DFT results

Within r²SCAN, ilmenite-type NaNbO3 [R-3] (remark: without LO-TO splitting) is found to have a highest zone-center phonon frequency of 795 cm⁻¹.
Within r²SCAN, Ti4NbCo3 [P4/mmm] is found to have a spin polarisation near the Fermi level of 27.33 % and a largest spin moment on one atom of 1.410 μB.